DFT results

compound, case, method, remark, result
the aqueous cleavage of the Si-F bond of Si(OH)3-F by OH⁻, "1 further explicit water, etchant at 1 mol/L, associative path", ωB97M-V/SMD//B3LYP-D4, "this method missed its lab check; with so few waters the separated reactants lie too high, so the etchant seems too reactive", electronic energy of the reactant complex relative to the separated reactants -99.6 kJ/mol; electronic energy of the first transition state relative to the separated reactants (Si-O forms and H transfer) -54.7 kJ/mol; electronic energy of the intermediate relative to the separated reactants (adduct) -113.5 kJ/mol; electronic energy of the second transition state relative to the separated reactants (Si-F breaks) -94.7 kJ/mol; electronic energy of the product complex relative to the separated reactants -109.9 kJ/mol
the aqueous cleavage of the Si-O bond of Si(OH)2F-OSiH3 (a cluster model of SiO2) by HF2⁻, "4 further explicit waters, etchant at 1 mol/L, associative path", ωB97M-V/SMD//B3LYP-D4, this method missed its lab check, electronic energy of the reactant complex relative to the separated reactants -51.1 kJ/mol; electronic energy of the first transition state relative to the separated reactants (Si-F forms) -43.3 kJ/mol; electronic energy of the first intermediate relative to the separated reactants (adduct) -64.5 kJ/mol; electronic energy of the second transition state relative to the separated reactants (H transfer) -40.1 kJ/mol; electronic energy of the second intermediate relative to the separated reactants (adduct) -43.4 kJ/mol; electronic energy of the third transition state relative to the separated reactants (Si-O breaks) -40.4 kJ/mol
the aqueous cleavage of the Si-O bond of Si(OH)3-OC2H5 (a cluster model of deposited SiO2) by OH⁻, "3 further explicit waters, etchant at 1 mol/L, associative path", ωB97M-V/SMD//B3LYP-D4, this method missed its lab check, electronic energy of the reactant complex relative to the separated reactants -92.4 kJ/mol; electronic energy of the first transition state relative to the separated reactants (Si-O forms) -40.8 kJ/mol; electronic energy of the intermediate relative to the separated reactants (adduct) -78.3 kJ/mol; electronic energy of the second transition state relative to the separated reactants (Si-O breaks) -45.1 kJ/mol; electronic energy of the product complex relative to the separated reactants -92.7 kJ/mol
the aqueous cleavage of the Si-O bond of SiF3-OHf(OH)3 (a cluster model of a silicate of Hf) by OH⁻, "3 further explicit waters, etchant at 1 mol/L, associative path", ωB97M-V/SMD//B3LYP-D4, "this method missed its lab check; includes the metal's uptake of water; the metal may hold too few waters; forms with a further bridge, which can be much lower, were left out", electronic energy of the reactant complex relative to the separated reactants -175.4 kJ/mol; electronic energy of the first transition state relative to the separated reactants (Si-O forms and H transfer) -160.3 kJ/mol; electronic energy of the first intermediate relative to the separated reactants (adduct) -198.7 kJ/mol; electronic energy of the second transition state relative to the separated reactants (2 H transfers) -147.0 kJ/mol; electronic energy of the second intermediate relative to the separated reactants (adduct) -182.9 kJ/mol; electronic energy of the third transition state relative to the separated reactants (Si-O forms and H transfer) -156.0 kJ/mol
aqueous-phase rupture of the Si-H bond of the Si model Si(SiH3)F2-H by HF accompanied by H3O⁺, "reactants plus 3 explicit H2O, preformed etchant complex conc. 1 M, associative mechanism", ωB97M-V/SMD//B3LYP-D4, this method missed its lab check, electronic energy of the reactant complex relative to the separated reactants -27.0 kJ/mol; electronic energy of the first transition state relative to the separated reactants (Si-F forms and H transfer) -25.3 kJ/mol; electronic energy of the intermediate relative to the separated reactants (adduct) -37.3 kJ/mol; electronic energy of the second transition state relative to the separated reactants (Si-H breaks and H transfer) 12.0 kJ/mol; electronic energy of the product complex relative to the separated reactants -115.3 kJ/mol
water-induced Al–N bond scission in aqueous AlCl2(H2O)-NH2 (a molecular model of AlN), "model with 3 extra explicit waters, bond hydrolysis in pure water", ωB97M-V/SMD//B3LYP-D4, this method missed its lab check; includes the metal's uptake of water; the metal may hold too few waters, electronic energy of the reactant complex relative to the separated reactants -63.6 kJ/mol; electronic energy of the transition state relative to the separated reactants (Al-N breaks) -4.6 kJ/mol; electronic energy of the product complex relative to the separated reactants -64.9 kJ/mol
the aqueous oxidation of the Si-Si bond of SiF3-SiH2SiH3 (a cluster model of silicon) by HO2⁻, "3 further explicit waters, etchant at 1 mol/L, multistep oxidation", ωB97M-V/SMD//B3LYP-D4, this method missed its lab check, electronic energy of the reactant complex relative to the separated reactants -35.4 kJ/mol; electronic energy of the first intermediate relative to the separated reactants (adduct) -138.8 kJ/mol; electronic energy of the second transition state relative to the separated reactants (Si-O forms and 3 H transfers) -66.3 kJ/mol; electronic energy of the second intermediate relative to the separated reactants (adduct) -109.3 kJ/mol; electronic energy of the third transition state relative to the separated reactants (Si-O breaks) -103.2 kJ/mol; electronic energy of the third intermediate relative to the separated reactants (adduct) -125.3 kJ/mol
Si–Sn bond cleavage in SiH2(OH)-SnH3 (a cluster model of SiGeSn) by F⁻ in aqueous solution, "extra explicit waters: 3, etchant: 1 M, mechanism: associative", ωB97M-V/SMD//B3LYP-D4, this method missed its lab check, electronic energy of the reactant complex relative to the separated reactants -48.3 kJ/mol; electronic energy of the first intermediate relative to the separated reactants (adduct) -44.1 kJ/mol; electronic energy of the second intermediate relative to the separated reactants (with the bond broken and a new group on the center) -85.1 kJ/mol; electronic energy of the third transition state relative to the separated reactants (H transfer) -30.6 kJ/mol; electronic energy of the product complex relative to the separated reactants -106.2 kJ/mol